We ran optB88-vdW//r2SCAN+rVV10 on the reaction Si2H6 → SiH2(SiH3)* + H* on amorphous HfO2 with 6.7×10¹⁴ OH/cm² (supercell area of 1.19 nm²) (remark: r2SCAN+rVV10 missed its lab check on barriers; a lower path may exist; one patch of a glass that a learned potential made; other bonds change too; the saddle may be that of another motion) and found that its activation barrier (from the adsorbed state) is 1.10 eV and its transition-state energy (relative to the separated reactants) is 0.42 eV. When the reaction Ru(tmm)(CO)3 → C7H5O3Ru* + H* (by C-H scission; Ru(tmm)(CO)3 = tricarbonyl(trimethylenemethane)ruthenium) at a full inhibitor layer of pyridine (bound by pyridine → C5H4N* + ½ H2; 4.7 per nm²) on bare W(110) surface (1.48 nm² supercell, gas pressure 10 Pa) is calculated with transition-state theory on rev-vdW-DF2//r2SCAN+rVV10 (remark: not checked against measurements; assumes that the H is carried off; from a constrained structure, not a true saddle; the inhibitors move aside, over an unknown barrier; the top may be a constrained point on the way into the layer; with estimated vibrations), the log10 of the net rate per site in s⁻¹, ignoring competing reactions (150 °C) is -29.4. We ran transition-state theory on ωB97M-V//r2SCAN+rVV10 on H2 adsorbed on methylated amorphous SiO2 (a model of SiOCH), with 2.8 Si-CH3 and 1.4 OH per nm², carrying the product of O-H* + MoCp2H2 → O-MoH2(C5H5)* + CpH (1.45 nm² supercell, gas pressure 10 Pa) (remark: not checked against measurements; one patch of a glass that a learned potential made; the slab may have a lower form) and found that its log10 of the equilibrium fractional coverage by the intact molecule, ignoring reactions (250 °C) is -9.1. We ran rev-vdW-DF2//r2SCAN+rVV10 on the reaction Mo(PhEt)2 → Mo(PhEt)* + PhEt (Mo(PhEt)2 = bis(ethylbenzene)molybdenum) on TiN(111) covered by a complete O layer continuing the N sublattice, with H on one third of the O atoms (supercell area of 1.62 nm²) (remark: not checked against measurements) and found that its reaction energy (from the separated reactants to the separated products) is 0.17 eV.